First-principles data

GaSb:Cd (N_Cd = 10^18.82 cm⁻³, T$_{growth}$ = 550 °C, anion share = 0.45)
functional: HSE (33% exact exchange) defect energies in mass action
decimal logarithm of the hole number density per cubic centimetre: 18.82
thermodynamic supersaturation: -0.334 eV

tetragonal Ag2 O3 Pt2 (space group I4$_{1}$/amd, #141)
functional: DFT (r2SCAN)
magnetic moment per atom: 0.00 μB per atom

rhombohedral Cu1 K1 Te4 Y2 (space group R3m, #160)
functional: r2SCAN+rVV10
mean atomic volume: 31.7 Å³ per atom

rhombohedral C2 Cs1 Mg1 Na1 O6 (space group R$\bar{3}$, #148)
functional: HSE06+D3
computed smallest direct gap: 5.55 eV
crystallographic density D$_{x}$: 3.51 g cm⁻³

cubic Lu4 Pd3 (space group I$\bar{4}$3d, #220)
functional: DFT (r2SCAN)
formation energy per atom: -0.76 eV atom⁻¹

double perovskite Ba$_{2}$YSbO$_{6}$
functional: PET-OMat, on slabs that it relaxed and DFT didn't
mean surface energy γ of the equilibrium morphology, with slab geometries optimised by an ML potential alone: 1.03 J/m2
percentage of total facet area on the dominant form of the equilibrium habit, from slabs relaxed by a machine-learned force field (MLFF) alone: 50 %
Wulff shape flatness (slabs relaxed with an MLIP only): 1
elongation of the equilibrium crystal shape from slabs relaxed only with a machine-learning interatomic potential: 1
Wulff particle sphericity Ψ (slabs relaxed by MLFF only): 0.92

MOF-74(Mg) with 2 out of 6 Mg atoms replaced by Ni and Cl on the aromatic rings
functional: r2SCAN-D4
E$_{b}$(PH$_{3}$): 102 kJ/mol
E$_{b}$(CO$_{2}$): 58.9 kJ/mol
mass per unit volume: 1.28 g cm⁻³
pore limiting diameter: 7.9 Å

(211)-oriented cubic Li1 N2 Pa1 surface (space group Fm$\bar{3}$m, #225)
functional: r2SCAN+rVV10
surface energy: 0.98 J/m2